When W substituting for Cu in SrCuO2 [Cmcm] (1 in 8) is calculated with r2SCAN+SOC (remark: doubtful: it includes the strain energy of another functional's geometry), the ΔE_sub is -0.93 eV.